Calculated properties

Formula	Space group	Case	Method	Result
AlTaO4	C2/m	magnesium interstitial	r2SCAN, against HSE06's band edges	ionisation energy of the defect's deepest level with respect to the closer band edge 1.31 eV
Zr3SnO8	P2	-	DFT-r2SCAN	ΔE_f -3.23 eV per atom
CuCdAlTe3	C2221	(310) surface	r2SCAN+rVV10	surface energy 0.47 J/m2
Hf5Te4(110)	I4/m	-	the study of adsorption in HSE06 (starting from r2SCAN's structures)	E_ad of H using HSE06 -0.291 eV
CaYIr4(211)	F-43m	-	r2SCAN+rVV10	surface energy 2.38 J/m2
AgAuS2	C2/m	-	DFT-r2SCAN	elastic shear modulus 12 GPa; tensile modulus 33 GPa
Bi2Fe4O9	Pbam	(110) surface, on: cation	r2SCAN+U	adsorption energy of NH3 at a cation site -1.52 eV
Ag24OsP7Te32	P1	-	r2SCAN+rVV10	density ρ 6.37 g/cc; atomisation energy per atom 2.91 eV per atom